Crystal & System & Theory & Shortest bond from adsorbate H to surface Pt [Å] \\
\hline
atomic H adsorbed on Pt(111), with a quarter layer of O in fcc hollows (2×2) & surface coverage 0.94 /nm² & vdW-DF2 & 1.57 \\